First-principles data

Within r2SCAN+rVV10, SnThAc2S3 (Cc, monoclinic) is found to have a crystallographic density Dx of 7.83 g cm⁻³, a ΔE vs. competing phases of 160 meV per atom and a crystal binding energy relative to isolated atoms of 5.68 eV atom⁻¹. Within DFT (r2SCAN), Zn2Mn3 (I4/mmm, tetragonal) is found to have a crystallographic density Dx of 6.86 g cm⁻³, a ΔE vs. competing phases of 6 meV per atom, a crystal binding energy relative to isolated atoms of 2.62 eV atom⁻¹ and a N(EF) of 0.58 per eV per atom. ferric antimonate (Cmmm, orthorhombic) was studied in r2SCAN+rVV10, where its crystallographic density Dx equals 6.07 g cm⁻³, its ΔE vs. competing phases equals 8 meV per atom and its crystal binding energy relative to isolated atoms equals 4.85 eV atom⁻¹. Measurements on FeSbO4 (rutile, P42/mnm) find a density of 6 g/cm³ (powder). Ni2La9Sb8 (P31m, trigonal) was studied in DFT (r2SCAN), where its crystallographic density Dx equals 6.22 g cm⁻³, its ΔE vs. competing phases equals 98 meV per atom, its crystal binding energy relative to isolated atoms equals 4.66 eV atom⁻¹ and its N(EF) equals 0.15 per eV per atom.